First-principles data

Task: estimate the PBEsol result for a single W adatom on Cu(111) with Sb in a quarter of its top layer (remark: not checked against measurements; the adatom is metastable, as it's lower once it enters or rearranges the surface; functionals disagree on its spin; the added element's arrangement is assumed).
Answer: hopping diffusion barrier in the easiest direction 0.560 eV and barrier for exchange with a surface atom 0.820 eV